DFT results

Task: estimate the r2SCAN meta-GGA result for ordered CdSiAs0.5P1.5 (C2, no. 5).
Answer: conduction-band density-of-states effective mass 0.38 m_e, CB effective density of states at room temperature 5.8e+18 per cm³, E_CB2 − E_CB1 0.56 eV, effective mass of holes 0.39 m_e, valence band DOS mass 0.41 m_e and valence band effective density of states Nv at room temperature 6.7e+18 per cm³

Q: What does r2SCAN meta-GGA give for RbCrOsO6 (P312)?
A: The energy above the convex hull is 103 meV/atom, the cohesive energy is 4.85 eV atom⁻¹, the ρ is 4.99 g/cm^3 and the formation energy with SOC is -1.587 eV atom⁻¹.